Calculated properties

[r²SCAN] palladium (Fm3̄m), one sulfur atom captured by a single vacancy, sulfur uptake from gaseous S₂ at a site bordered by 8 Pd, counting the cost of creating the vacancy (remark: not checked against measurements; run without spin, though r2SCAN would give the crystal moments): E_sol (no ZPE) = -0.58 eV, solution energy E_sol including zero-point energy = -0.57 eV
[r2SCAN+rVV10] a free-standing (100) film of 2 cation layers cut from cubic (Fm-3m) HfO2, bare, held to its symmetry (remark: not checked against measurements): bulk energy difference ΔE, parent phase minus monoclinic (P21/c) phase = 203.1 meV per cation
[HSE06 ΔSCF on r2SCAN geometries] amorphous oxide with a metal composition of In:Ga:Zn = 2:1:3, In atom (with a share of the trapped electrons; neighbours O at 2.12, 2.23, 2.29 and 2.51 Å; H at 2.33 Å; nearest metal In at 2.98 Å; 2.1 Å from the defect) at an O vacancy holding one H (charge -1; as H on metal; the missing O was bonded to 2 In and 1 Zn; nearest metals Zn at 1.8 Å, In at 2.1 Å, In at 2.3 Å, In at 3.3 Å and In at 3.4 Å) (remark: not checked against measurements; a learned potential made the glass; metals trap two of the electrons, and in HSE06 such forms are almost never as stable as charge +1; includes a lasting rearrangement of the glass; without the cell's charged background, about 0.2 eV higher per unit of positive charge): E_B(In 3d) − ⟨E_B(In 3d, defect-free film)⟩ = -0.12 eV
[ωB97M-V//ωB97X-D3(BJ)] gas-phase dissociation TaMe5⁻ → TaMe4 + CH3⁻ (remark: not checked against measurements; a structure keeps a stray imaginary mode): ΔE_diss(0 K) = 2.81 eV
[HSE06-D3//r2SCAN+rVV10] Ta(NMe2)5 adsorbed on Si(100)-(2×1), with one F on each dimer atom, not dissociated, surface concentration 0.85E14 cm-2 (remark: not checked against measurements; at best metastable, as a reacted form is lower in r2SCAN+rVV10): binding energy to the surface (negative if bound) = -0.90 eV
[RPBE on r2SCAN+rVV10 geometries] one Hf atom on a free-standing trigonal-prismatic (1H) MoS₂ monolayer with two adjacent S top-bottom pairs missing (remark: the same calculation in r2SCAN+rVV10 missed its lab check): transition-state energy relative to the isolated atom, for passage through the sheet = -3.34 eV, energy relative to an adatom on the pristine sheet at the transition state for passing through = -1.40 eV
[ωB97X-D3(BJ)] the gas-phase reaction Al(CH3)3 + Si(OH)(OSiH3)3 → Al(OSi(OSiH3)3)(CH3)2 + CH4, second reactant: a molecular model of a lone silanol; surface modeled: silica (remark: the new group bends back onto the metal, which a surface may not allow): entropy change of the reaction at 298 K and 1 bar = -71.6 J/(mol K), zero-point energy correction to the reaction enthalpy = 6.8 kJ mol⁻¹
[TASK] amorphous Ga-Zn oxide (Ga:Zn = 1:5) (remark: a learned potential made the glass; not checked against measurements): mean m_n* = 0.305 mₑ